* cubic strontium stannate [Pm-3m, No. 221]: HSE06 with spin-orbit coupling where it matters, at 300 K HSE06 electron DOS mass 0.23 m_e
* YAlO3 [Pnma]: HSE06 with spin-orbit coupling where it matters, at 300 K HSE06 electron DOS mass 3.29 m_e